[r2SCAN+rVV10] BiIrCl6 (space group C2): electron effective mass = 1.80 mₑ
[HSE] orthorhombic RbAuSb (space group Imma): theoretical band gap = 0.0 eV
[r2SCAN+rVV10] monoclinic RbAgZrTe3 (space group P2_1/m): principal EFG component Vzz at the Zr site = -4.50 ×10²¹ V/m², (Vxx − Vyy)/Vzz at the Zr site = 0.16, absolute value of the nuclear quadrupole coupling constant of zirconium = 19.2 MHz, maximum zirconium nuclear quadrupole resonance (NQR) frequency = 5.72 MHz
[r²SCAN] trigonal Cs3CaCd2F9 (space group P-3m1): electron effective mass = 0.53 mₑ